Sr2YBiO6 (space group P21/c) / r²SCAN / dimensionless Fröhlich coupling strength for electrons 2.36 / e⁻ polaron binding energy 138 meV / effective mass of the electron polaron 1.0 m_0 / mean LO phonon frequency ω_LO 57 meV
thallium pentasulfide (space group P2_12_12_1) / r2SCAN+rVV10 and r2SCAN / dimensionless Fröhlich coupling strength for electrons 2.81 / e⁻ polaron binding energy 41 meV / effective mass of the electron polaron 1.9 m_0 / Fröhlich coupling constant α for holes 3.78 / h⁺ polaron binding energy 55 meV / polaron mass for holes 4.6 m_0